La3ScS6 [Pnnm] was studied in r²SCAN, where its distance to the next valence band equals 0.07 eV.

Pb$_2$I$_3$Br [P6$_3$mc, hexagonal] was studied in r²SCAN+rVV10, where its distance to the next valence band equals 0.00 eV.

C$_{13}$H$_{16}$N$_2$O$_3$Pd [P$\bar{1}$, triclinic] was studied in r²SCAN+rVV10, where its distance to the next valence band equals 0.15 eV.

C$_{20}$H$_{14}$F$_2$N$_2$ [P2$_1$/c, monoclinic] was studied in r²SCAN+rVV10, where its distance to the next valence band equals 0.00 eV.

NaHCl$_2$ [R$\bar{3}$m, rhombohedral] was studied in r²SCAN, where its distance to the next valence band equals 0.00 eV.

Within r²SCAN+rVV10, MgSnAsP [I2$_1$2$_1$2$_1$, orthorhombic] is found to have a distance to the next valence band of 0.01 eV.

YBiSe3 [R3m] was studied in r²SCAN+rVV10, where its distance to the next valence band equals 0.44 eV.

Within r²SCAN, SrGaAlS4 [P4/nbm] is found to have a distance to the next valence band of 0.00 eV.